Calculated properties

## α-cristobalite SiO₂(101) surface with 4.9 single silanol groups per nm², loss peak (mostly the O-H stretch of OH bonded to Si) in the infrared difference spectrum (after less before, reacting groups only, field normal to the surface, 20 cm-1 line width) of the step O-H* + HfBr4 → O-HfBr3* + HBr, simulation cell of 1.6 nm²
r2SCAN+rVV10 results
remark: not checked against measurements; the product may have lower forms
infrared intensity lost (per cell, as that of one line of the same height): 3.3 km/mol

## Si(001)(2×1)-H, loss peak (mostly the Si-H stretch of SiH2 bonded to two Si; the lower in wavenumber of 2 such) in the infrared difference spectrum (after less before, reacting groups only, field normal to the surface, 20 cm-1 line width) of the step H* + H* → H2(g) (with both atoms from the first of two neighbouring top atoms that aren't dimerised (SiH-H and GeH-H); each site atom also has an outer H), simulation cell of 2.4 nm²
r2SCAN+rVV10 results
remark: not checked against measurements; this method's intensities are noisy on Si and Ge, and weak ones by twofold or more; the product may have lower forms
infrared intensity lost (per cell, as that of one line of the same height): 4.8 km/mol